Simulation summary

ZnPdLa4O8 (space group C2/m) was studied in DFT (PBE), where its mean distance between the zinc site and the 6 closest atoms equals 2.107 Å.
Within DFT (PBE), Zn2As2O7 (space group C2/m) is found to have a mean distance between the zinc site and the 6 closest atoms of 2.158 Å.